When one Sb atom on free-standing monolayer h-BN with a four-atom hole (one N and its three neighbours) whose 6 rim atoms are replaced by O is calculated with rev-vdW-DF2 on r2SCAN+rVV10 geometries (remark: not checked against measurements; assumes that the spin changes freely), the permeation barrier across the sheet, referenced to the landing site is 2.18 eV. When one Ga atom on free-standing graphene with a divacancy rebuilt as three pentagons and three heptagons is calculated with rev-vdW-DF2 on r2SCAN+rVV10 geometries (remark: not checked against measurements), the permeation barrier across the sheet, referenced to the landing site is 5.56 eV. When one Ru atom on free-standing monolayer 1H-MoS2 with two S vacancies, one in each face and as close as they can be, at 4% biaxial tension is calculated with rev-vdW-DF2 on r2SCAN+rVV10 geometries (remark: not checked against measurements; assumes that the spin changes freely; leaving the opening costs more), the permeation barrier across the sheet, referenced to the landing site is 0.65 eV and the activation energy for penetration of the sheet from its lowest-energy site is 0.96 eV. When one Pb atom on suspended single-layer 1H-WS2 with a vacancy cluster of one W plus its six nearest-neighbour S atoms is calculated with r2SCAN+rVV10 (remark: not checked against measurements; the empty opening is metastable; the atom falls into the opening, which then holds it; leaving the opening costs more), the permeation barrier across the sheet, referenced to the landing site is 0.00 eV.